Calculations on a full inhibitor layer of iodoethane (bound by EtI + H* → C2H5* + HI) on amorphous Al₂O₃ with 7.2 OH/nm² (1.11 nm² supercell, coverage of 4.5 molecules/nm²) with r2SCAN+rVV10 (remark: one patch of a glass that a learned potential made; the full layer is unfavourable at 200 °C and 100 Pa; the slab has a lower form) yield a mean length of the C-O bonds to the surface of 1.42 Å, a mean Bader charge of a molecule's largest adsorbed fragment of 0.56 e and a change in the cell's dipole moment from the uninhibited surface (positive if its positive end points outward) of 0.09 e Å.